DFT results

| Compound | Symmetry | System | Functional | Remark | b(¹⁹⁵Pt) (A∥ = a_iso + 2b) [MHz] |
|---|---|---|---|---|---|
| diamond cubic Si | Fd-3m | interstitial Pt, charge +1, spin 1/2, about C2h symmetry, nucleus: Pt with 6 Si at 2.38 to 2.43 Å, part of the defect, 2.38 Å from the atom with the most spin | r²SCAN on HSE06 geometries | transition-metal guests' couplings missed their lab check; probably depends on the cell's size; the orbital term is left out, and may be large; in a test radical the isotropic part was over 25% off the all-electron value | -18.9 |